| Formula | Symmetry | Case | Functional | Conduction-band effective mass [m0] |
|---|---|---|---|---|
| monoclinic Ta2O5 | Cm | +0.8% uniaxial strain along [001] | PBE | 2.28 |
| CdSnF6 | R-3 | - | PBE | 0.54 |
| trigonal Zn2HgCdS4 | P3m1 | - | r²SCAN | 0.13 |
| monoclinic Sn2GeSi3N8 | Pm | - | PBEsol | 0.32 |